First-principles data

Calculations on La2AgGaSb4 (lanthanum silver gallium antimonide) [P-4m2] with LAK yield a density of states within about 0.2 eV of the Fermi level of 0.342 states/eV per atom. With r²SCAN, we obtain for Zr2PbO3 (zirconium lead oxide) [P-6m2] (under an applied pressure of 9 GPa) a density of states within about 0.2 eV of the Fermi level of 0.466 states/eV per atom. Calculations on Ag8S (silver sulfide) [Immm] (initial space group Imm2) with GGA-PBEsol yield a density of states within about 0.2 eV of the Fermi level of 0.190 states/eV per atom and an energy relative to the Immm structure of 0.010 meV/atom. With GGA-PBE, we obtain for hexagonal close-packed rubidium a density of states within about 0.2 eV of the Fermi level of 0.893 states/eV per atom, a mean Fermi velocity of 7.128 10⁵ m/s and an energy relative to the I41/amd structure of -55.13 meV/atom.